DFT results

monoclinic C3CdMg2N6 [C2/m, monoclinic] by HSE06 (remark: doubtful: it includes the strain energy of another functional's geometry) → E_mix (ref. MgCN2 and CdCN2, both R-3m) 4.959 meV atom⁻¹